Calculations on R-3 MgTiO3(0001) on P42/mnm MnO2(101) with r2SCAN+rVV10 with HSE06 band edges yield a valence offset (film less substrate) of 0.63 eV and a conduction offset (film less substrate) of 4.12 eV.